[r²SCAN+rVV10] monoclinic barium strontium calcium sulfide Ba₂SrCaS₄ (space group P2/m): maximum phonon wavenumber = 292 cm^-1, highest LO phonon frequency at Γ = 292 cm^-1, first moment of the normalized phonon density of states = 155 cm^-1, T_D derived from the average phonon frequency = 297 K, largest phonon DOS gap = 0 cm^-1, vibrational energy at 0 K = 28.8 meV/atom